Simulation summary

Co(BF4)2 (space group C2/c); r2SCAN+U+rVV10 and HSE06; maximum polar LO phonon wavenumber 1337 1/cm
Au2Nb3 (space group I4/mmm); r²SCAN; plasma frequency 4.3 eV; root mean square electron velocity on the Fermi surface 0.43 ×10⁶ m/s; Allen–Dynes logarithmically averaged phonon energy 15 meV; coupling-weighted RMS phonon energy 19 meV; λ⟨(ħω)²⟩ 170 meV²; energy below which phonons contribute 50% of the EPC constant λ 19 meV
CrFeF6 (space group R-3), at 300 K; r2SCAN+U; lattice contribution to the thermal conductivity parallel to a 8.7 W/m-K; lattice thermal conductivity κl in the b direction 8.7 W/m-K; c-axis phonon thermal conductivity kph 13 W/m-K
Ga2ZnSiAs4 (space group I-42m), electrons in the conduction band; HSE06 + spin-orbit coupling; Seebeck coefficient (1e+18 cm⁻³ doping, 900 K) -574 μV/K; Seebeck coefficient (1e+19 cm⁻³ doping, 900 K) -381 μV/K; Seebeck coefficient (1e+20 cm⁻³ doping, 900 K) -221 μV/K; Seebeck coefficient (1e+21 cm⁻³ doping, 900 K) -114 μV/K
B2 IrAl (space group Pm-3m); HSE06 + spin-orbit coupling; Seebeck coefficient S of the undoped material at room temperature -3 μV/K; Seebeck coefficient S of the undoped material at 600 K -6 μV/K; Seebeck coefficient S of the undoped material at 900 K -8 μV/K
Ge3O4 (space group Pbam), at 600 K; r²SCAN; lattice contribution to the thermal conductivity parallel to a 3.5 W/m-K; lattice thermal conductivity κl in the b direction 2.2 W/m-K; c-axis phonon thermal conductivity kph 9.6 W/m-K
CuLaBaTe2Se (space group Cmcm); r2SCAN+rVV10; computed energy gap 1.02 eV
TaGaMg2N4 (space group Pmn21); r²SCAN; square root of the a-axis mean-square displacement of Mg at 298 K 0.071 Å; square root of the b-axis mean-square displacement of Mg at 298 K 0.070 Å; √⟨u_c²⟩ of Mg at 298 K 0.080 Å; square root of the a-axis mean-square displacement of Ga at 298 K 0.063 Å; square root of the b-axis mean-square displacement of Ga at 298 K 0.065 Å; √⟨u_c²⟩ of Ga at 298 K 0.068 Å